Simulation summary

| compound | system | theory | remark | result |
|---|---|---|---|---|
| H<sub>3</sub>PO<sub>4</sub>-mediated Zr–O bond scission in the ZrO<sub>2</sub> model cluster ZrF<sub>3</sub>-OZr(OH)<sub>3</sub> in water | 3 added explicit waters, c(etchant) = 1 mol/L, via initial addition of the new group to the metal | ωB97M-V/C-PCM//B3LYP-D4 | this method missed its lab check; includes the metal's uptake of water; the metal may hold too few waters; forms with a further bridge, which can be much lower, were left out | ΔG(separated reactants → reactant complex) at 25 °C -118.5 kJ mol⁻¹; relative Gibbs energy of TS1 (Zr-O formation, 25 °C, separated reactants taken as zero) -105.5 kJ mol⁻¹; ΔG(INT1) at 25 °C relative to separated reactants (scissile bond intact, incoming non-water ligand coordinated to the metal) -177.0 kJ mol⁻¹; free energy of the second transition state (2 hydrogen transfers) with respect to the isolated reactants at 25 °C -102.0 kJ mol⁻¹; Gibbs energy of the 2nd intermediate with respect to the infinitely separated reactants at 25 °C (bond retained, new group other than water coordinated to the metal) -156.5 kJ mol⁻¹; ΔG(TS3, Zr–O formation) vs. separated reactants at 25 °C -117.2 kJ mol⁻¹ |
| F⁻-mediated splitting of Si(CH<sub>3</sub>)<sub>3</sub>-NHSiH<sub>3</sub> (SiCN model cluster) at its Si–N bond under aqueous conditions | direct reaction in 1 M etchant without forming an adduct, 3 extra explicit solvent waters | r²SCAN-D4/SMD//B3LYP-D4 | this method missed its lab check | ΔG(separated reactants → reactant complex) at 25 °C 29.2 kJ mol⁻¹; transition-state free energy relative to infinitely separated reactants at 25 °C (Si–F bond forms as Si–N bond breaks, with H transfer) 95.8 kJ mol⁻¹; product-complex free energy at 25 °C, referenced to the free reactants 53.8 kJ mol⁻¹ |
| aqueous Si-N acid hydrolysis of Si(NHSiH<sub>3</sub>)<sub>2</sub>(NH<sub>2</sub>)-NHSiH<sub>3</sub> (SiN cluster model) with H<sub>3</sub>O⁺ | 3 additional explicit H₂O, etchant at 1 mol L⁻¹, associative reaction path | PBE0-D3(BJ)/SMD//B3LYP-D4 | this method missed its lab check | ΔG(separated reactants → reactant complex) at 25 °C -20.1 kJ mol⁻¹; Gibbs free energy of the first intermediate (adduct) relative to the separated reactants at 25 °C 0.1 kJ mol⁻¹; Gibbs free energy of the second intermediate (adduct) relative to the separated reactants at 25 °C 12.6 kJ mol⁻¹; ΔG(TS3, H transfer) vs. separated reactants at 25 °C 8.9 kJ mol⁻¹; Gibbs free energy change for forming the third intermediate (adduct) from the isolated reactants at 25 °C -22.8 kJ mol⁻¹; Gibbs free energy change at 25 °C on going from the separated reactants to transition state 4 (breaking of the Si-N bond) -13.6 kJ mol⁻¹ |
| HF<sub>2</sub>⁻-induced splitting of Si(OSiH<sub>3</sub>)<sub>2</sub>(OCH<sub>3</sub>)-OSiH<sub>3</sub> (SiO<sub>2</sub> model cluster) at its Si–O bond under aqueous conditions | 3 additional explicit H₂O, etchant at 1 mol L⁻¹, associative reaction path | LC-ωPBE-D3(BJ)/SMD//B3LYP-D4 | this method missed its lab check | ΔG(separated reactants → reactant complex) at 25 °C 31.9 kJ mol⁻¹; relative Gibbs energy of TS1 (Si-F formation, 25 °C, separated reactants taken as zero) 60.5 kJ mol⁻¹; relative Gibbs energy of the intermediate adduct (25 °C, separated reactants taken as zero) 34.5 kJ mol⁻¹; ΔG(TS2, Si–O cleavage + H transfer) vs. separated reactants at 25 °C 67.8 kJ mol⁻¹; product-complex free energy at 25 °C, referenced to the free reactants 24.7 kJ mol⁻¹ |
| neutral Al–N bond hydrolysis in Al(OH)<sub>2</sub>(H<sub>2</sub>O)–NHAl(OH)<sub>2</sub>(H<sub>2</sub>O) (AlN cluster model) in water | hydrolytic cleavage in neat water with 3 additional explicit waters | ωB97M-V/SMD//B3LYP-D4 | this method missed its lab check; includes the metal's uptake of water; the metal may hold too few waters; forms with a further bridge, which can be much lower, were left out | ΔG(separated reactants → reactant complex) at 25 °C -13.1 kJ mol⁻¹; free energy barrier to Al–N bond breaking measured from the isolated reactants at 25 °C 48.3 kJ mol⁻¹; product-complex free energy at 25 °C, referenced to the free reactants -48.1 kJ mol⁻¹ |
| the aqueous cleavage of the Si-O bond of Si(OSiH3)F2-OSiH3 (a cluster model of SiO2) by HF | no further explicit waters, etchant at 1 mol/L, associative path | PBE0-D3(BJ)/SMD//B3LYP-D4 | this method missed its lab check | ΔG(separated reactants → reactant complex) at 25 °C 26.5 kJ mol⁻¹; Gibbs free energy of the first transition state (Si-F bond formation and H transfer) relative to the separated reactants at 25 °C 109.3 kJ mol⁻¹; relative Gibbs energy of the intermediate adduct (25 °C, separated reactants taken as zero) 29.8 kJ mol⁻¹; Gibbs free energy of TS2 (Si–O bond cleavage) relative to the separated reactants at 25 °C 30.6 kJ mol⁻¹; product-complex free energy at 25 °C, referenced to the free reactants 14.6 kJ mol⁻¹ |
| the aqueous cleavage of the Si-N bond of Si(NH2)3-NHBH2 (a cluster model of SiBN) by OH⁻ | 3 further explicit waters, etchant at 1 mol/L, associative path | LC-ωPBE-D3(BJ)/SMD//B3LYP-D4 | this method missed its lab check | ΔG(separated reactants → reactant complex) at 25 °C 32.0 kJ mol⁻¹; Gibbs free energy of the first transition state (Si-O bond formation and H transfer) relative to the separated reactants at 25 °C 74.0 kJ mol⁻¹; relative Gibbs energy of the intermediate adduct (25 °C, separated reactants taken as zero) 36.8 kJ mol⁻¹; ΔG(TS2, Si–N cleavage + H transfer) vs. separated reactants at 25 °C 78.2 kJ mol⁻¹; product-complex free energy at 25 °C, referenced to the free reactants -32.0 kJ mol⁻¹ |
| Si–O bond-breaking reaction of the SiO<sub>2</sub> model cluster Si(OH)<sub>3</sub>-OSi(OH)<sub>3</sub> with HF and HCl in water | explicit solvation by 3 extra waters, 1 molar etchant in preassociated form, associative channel | r²SCAN-D4/SMD//B3LYP-D4 | this method missed its lab check | ΔG(separated reactants → reactant complex) at 25 °C 5.5 kJ mol⁻¹; Gibbs free energy of the first transition state (Si-F bond formation and H transfer) relative to the separated reactants at 25 °C 42.8 kJ mol⁻¹; Gibbs free energy of the first intermediate (adduct) relative to the separated reactants at 25 °C 22.0 kJ mol⁻¹; Gibbs free energy of the second intermediate (adduct) relative to the separated reactants at 25 °C 16.7 kJ mol⁻¹; ΔG(TS3, Si–O cleavage) vs. separated reactants at 25 °C 23.8 kJ mol⁻¹; product-complex free energy at 25 °C, referenced to the free reactants -4.5 kJ mol⁻¹ |
| the aqueous cleavage of the Si-Si bond of Si(OH)3-SiH3 (a cluster model of silicon) by OH⁻ with N(CH3)4⁺ | 3 further explicit waters, etchant at 1 mol/L, its parts already together, associative path | ωB97M-V/SMD//B3LYP-D4 | this method missed its lab check | ΔG(separated reactants → reactant complex) at 25 °C -21.8 kJ mol⁻¹; relative Gibbs energy of TS1 (Si-O formation, 25 °C, separated reactants taken as zero) 28.1 kJ mol⁻¹; Gibbs free energy of the first intermediate (adduct) relative to the separated reactants at 25 °C 3.8 kJ mol⁻¹; relative Gibbs energy of TS2 (Si-Si cleavage, 25 °C, separated reactants = 0) 3.8 kJ mol⁻¹; second-intermediate free energy referenced to the free reactants (bond broken, entering group bonded to the centre, 25 °C) -35.5 kJ mol⁻¹; ΔG(TS3, H transfer) vs. separated reactants at 25 °C -28.2 kJ mol⁻¹ |
| aqueous cleavage of the Si-N bond of SiF-NH at a corner of the cage Si4(NH)6, whose other corners bear H (a cluster model of silicon nitride) by water | neat H₂O, associative path, 3 added explicit H₂O | PBE0-D3(BJ)/SMD//B3LYP-D4 | this method missed its lab check | ΔG(separated reactants → reactant complex) at 25 °C 5.4 kJ mol⁻¹; relative Gibbs free energy of TS1 (Si-O bond forming and 3 H transfers, 25 °C, separated reactants set to zero) 68.4 kJ mol⁻¹; Gibbs free energy of the first intermediate (adduct) relative to the separated reactants at 25 °C -32.7 kJ mol⁻¹; Gibbs free energy of the second intermediate (adduct) relative to the separated reactants at 25 °C -31.8 kJ mol⁻¹; Gibbs free energy of TS2 (Si–N bond cleavage) relative to the separated reactants at 25 °C -25.5 kJ mol⁻¹; product-complex free energy at 25 °C, referenced to the free reactants -102.6 kJ mol⁻¹ |
| Si-N bond breaking by H2O, with assistance from H<sub>3</sub>PO<sub>4</sub>, in the water-solvated Si(CH<sub>3</sub>)(NH<sub>2</sub>)<sub>2</sub>-NHSiH<sub>3</sub> cluster model of SiCN | 3 additional explicit H₂O, etchant at 1 mol L⁻¹, associative reaction path | PBE0-D3(BJ)/SMD//B3LYP-D4 | this method missed its lab check | ΔG(separated reactants → reactant complex) at 25 °C -27.6 kJ mol⁻¹; relative Gibbs energy of TS1 (Si-O formation, 25 °C, separated reactants taken as zero) 15.5 kJ mol⁻¹; Gibbs free energy of the first intermediate (adduct) relative to the separated reactants at 25 °C -13.4 kJ mol⁻¹; free energy of the second transition state (2 hydrogen transfers) with respect to the isolated reactants at 25 °C -10.2 kJ mol⁻¹; Gibbs free energy of the second intermediate (adduct) relative to the separated reactants at 25 °C -58.0 kJ mol⁻¹; ΔG(TS3, H transfer) vs. separated reactants at 25 °C -25.7 kJ mol⁻¹ |
| the aqueous cleavage of the Si-O bond of SiF-O at a corner of the cage Si4O6, whose other corners bear H (a cluster model of SiO2) by HF2⁻ | 3 further explicit waters, etchant at 1 mol/L, associative path | r²SCAN-D4/SMD//B3LYP-D4 | this method missed its lab check | ΔG(separated reactants → reactant complex) at 25 °C 27.4 kJ mol⁻¹; relative Gibbs energy of TS1 (Si-F formation, 25 °C, separated reactants taken as zero) 30.2 kJ mol⁻¹; Gibbs free energy of the first intermediate (adduct) relative to the separated reactants at 25 °C -14.8 kJ mol⁻¹; Gibbs free energy ΔG at 25 °C of the second transition state, in which the Si–F bond forms and hydrogen is transferred, referenced to infinitely separated reactants -5.4 kJ mol⁻¹; Gibbs free energy of the second intermediate (adduct) relative to the separated reactants at 25 °C -42.8 kJ mol⁻¹; product-complex free energy at 25 °C, referenced to the free reactants -95.6 kJ mol⁻¹ |